Calculated properties

tetragonal Ca2AgAu4Si3 [P-4m2]
functional: r²SCAN
Ag 4d orbital occupancy per atom: 9.8
normalized first moment of the occupied Ag 4d projected density of states about EF: -4.93 eV
Au 5d orbital occupancy per atom: 9.6
normalized first moment of the occupied Au 5d projected density of states about EF: -5.44 eV
Si 3p orbital occupancy per atom: 3.4
normalized first moment of the occupied Si 3p projected density of states about EF: -3.46 eV

orthorhombic La2OSe2 [Pnma]
functional: r2SCAN+rVV10
La 5d orbital occupancy per atom: 1.5
La 5d-band center vs. VBM (occupied states): -2.61 eV
La 4f orbital occupancy per atom: 0.2
La 4f-band center vs. VBM (occupied states): -1.61 eV
O 2p orbital occupancy per atom: 4.7
O 2p-band center vs. VBM (occupied states): -2.90 eV

orthorhombic Sr2Au3Ga [Fmmm]
functional: r²SCAN
Au 5d orbital occupancy per atom: 9.8
normalized first moment of the occupied Au 5d projected density of states about EF: -4.60 eV
Ga 4s orbital occupancy per atom: 1.6
normalized first moment of the occupied Ga 4s projected density of states about EF: -6.24 eV
Ga 4p orbital occupancy per atom: 2.7
normalized first moment of the occupied Ga 4p projected density of states about EF: -2.38 eV

rhombohedral Rb2AgSc3F12 [R-3m]
functional: r²SCAN
Rb 4p orbital occupancy per atom: 6.0
Rb 4p-band center vs. VBM (occupied states): -9.31 eV
Ag 4d orbital occupancy per atom: 10
Ag 4d-band center vs. VBM (occupied states): -0.53 eV
Sc 3d orbital occupancy per atom: 1.0
Sc 3d-band center vs. VBM (occupied states): -4.66 eV

Y2HfPt4Ga3 [P-4m2]
functional: r²SCAN
Y 4d orbital occupancy per atom: 1.9
normalized first moment of the occupied Y 4d projected density of states about EF: -2.73 eV
Hf 5d orbital occupancy per atom: 3.0
normalized first moment of the occupied Hf 5d projected density of states about EF: -2.97 eV
Pt 5d orbital occupancy per atom: 8.9
normalized first moment of the occupied Pt 5d projected density of states about EF: -4.00 eV

orthorhombic VW4Mo4 [Fmmm]
functional: r²SCAN
V 3d orbital occupancy per atom: 3.8
normalized first moment of the occupied V 3d projected density of states about EF: -2.01 eV
W 5d orbital occupancy per atom: 4.9
normalized first moment of the occupied W 5d projected density of states about EF: -2.96 eV
Mo 4d orbital occupancy per atom: 5.2
normalized first moment of the occupied Mo 4d projected density of states about EF: -2.91 eV

MnRhCuGa [F-43m]
functional: r²SCAN
Ga 4s orbital occupancy per atom: 1.2
normalized first moment of the occupied Ga 4s projected density of states about EF: -7.51 eV
Ga 4p orbital occupancy per atom: 2.7
normalized first moment of the occupied Ga 4p projected density of states about EF: -3.86 eV

wurtzite-stannite Cu2ZnGeS4 [Pmn21]
functional: r²SCAN
Ge 4p orbital occupancy per atom: 2.2
S 3p orbital occupancy per atom: 4.8
S 3p-band center vs. VBM (occupied states): -4.33 eV

triclinic Ca2MnVO6 [P-1]
functional: r2SCAN+U
Mn 3d orbital occupancy per atom: 4.9
normalized first moment of the occupied Mn 3d projected density of states about EF: -4.22 eV
V 3d orbital occupancy per atom: 2.8
normalized first moment of the occupied V 3d projected density of states about EF: -4.98 eV
O 2p orbital occupancy per atom: 5.1
normalized first moment of the occupied O 2p projected density of states about EF: -3.62 eV

tetragonal Pt7AlSn2 [I4/mmm]
functional: r²SCAN
Sn 5p orbital occupancy per atom: 2.6
normalized first moment of the occupied Sn 5p projected density of states about EF: -4.06 eV

triclinic SnN7H16Se3 [P-1]
functional: r2SCAN+rVV10
Sn 5s orbital occupancy per atom: 1.3
Sn 5s-band center vs. VBM (occupied states): -7.53 eV
Sn 5p orbital occupancy per atom: 1.9
Sn 5p-band center vs. VBM (occupied states): -3.62 eV
N 2p orbital occupancy per atom: 3.8
N 2p-band center vs. VBM (occupied states): -6.32 eV

orthorhombic Ta6NbPt [Amm2]
functional: r²SCAN
Ta 5d orbital occupancy per atom: 4.0
normalized first moment of the occupied Ta 5d projected density of states about EF: -1.96 eV
Nb 4d orbital occupancy per atom: 4.3
normalized first moment of the occupied Nb 4d projected density of states about EF: -2.05 eV
Pt 5d orbital occupancy per atom: 8.7
normalized first moment of the occupied Pt 5d projected density of states about EF: -4.48 eV

tetragonal AgSbTe2 (silver antimony telluride) [P4/mmm]
functional: r2SCAN+rVV10
Ag 4d orbital occupancy per atom: 9.9
normalized first moment of the occupied Ag 4d projected density of states about EF: -4.12 eV
Sb 5s orbital occupancy per atom: 1.8
normalized first moment of the occupied Sb 5s projected density of states about EF: -9.28 eV
Sb 5p orbital occupancy per atom: 2.9
Te 5s orbital occupancy per atom: 1.9

hexagonal In2(HPO3)3 (indium phosphite) [P63/m]
functional: r²SCAN
In 5s orbital occupancy per atom: 0.5
In 5s-band center vs. VBM (occupied states): -5.77 eV
In 5p orbital occupancy per atom: 0.8
In 5p-band center vs. VBM (occupied states): -3.98 eV
H 1s orbital occupancy per atom: 1.0
H 1s-band center vs. VBM (occupied states): -3.27 eV

trigonal La2Rh12Sb7 [P-3]
functional: r²SCAN
Sb 5s orbital occupancy per atom: 1.5
normalized first moment of the occupied Sb 5s projected density of states about EF: -10.58 eV
Sb 5p orbital occupancy per atom: 3.2
normalized first moment of the occupied Sb 5p projected density of states about EF: -4.38 eV

MgZn4Al [Immm]
functional: r²SCAN
Zn 3d orbital occupancy per atom: 10
normalized first moment of the occupied Zn 3d projected density of states about EF: -7.94 eV
Al 3p orbital occupancy per atom: 3.3
normalized first moment of the occupied Al 3p projected density of states about EF: -4.16 eV